isolated system of one neutral xenon atom and one neutral lanthanum atom, lowest electronic state found, head-on collision, by centre-of-mass energy; scalar-relativistic r²SCAN (remark: not checked against measurements; r2SCAN's free La atom has a configuration that isn't the lowest in CCSD(T)); distance of closest approach at 1 eV: 2.725 Å; distance of closest approach at 3 eV: 2.431 Å; distance of closest approach at 10 eV: 2.074 Å; distance of closest approach at 30 eV: 1.739 Å; distance of closest approach at 100 eV: 1.366 Å